{"compound": "am-In₂O₃", "system": "O vacancy holding two H (charge +2)", "method": "r2SCAN", "remark": "not checked against measurements; a learned potential made the glass; with the core hole its sign may differ", "scatter (1σ) of the initial-state O 1s binding-energy shift (among 7 sites, each averaged over the O other than a hydroxyl's within 4 Å of the defect, relative to the same atoms without it) [eV]": 0.05}
{"compound": "amorphous InGaZnO4 (cooled at 3 K/ps)", "system": "interstitial H (charge -1)", "method": "r2SCAN", "remark": "not checked against measurements; a learned potential made the glass; with the core hole its sign may differ; most sites include a lasting rearrangement of the glass; most sites probably have a lower form", "scatter (1σ) of the initial-state O 1s binding-energy shift (among 31 sites, each averaged over the O within 4 Å of the defect, relative to the same atoms without it) [eV]": 0.10}
{"compound": "In-Ga-Zn oxide (amorphous, 5:1:3 metal atomic ratio)", "system": "O vacancy holding two H (charge +2)", "method": "r2SCAN", "remark": "not checked against measurements; a learned potential made the glass; with the core hole its sign may differ; some sites include a lasting rearrangement of the glass", "scatter (1σ) of the initial-state O 1s binding-energy shift (among 6 sites, each averaged over the O other than a hydroxyl's within 4 Å of the defect, relative to the same atoms without it) [eV]": 0.06}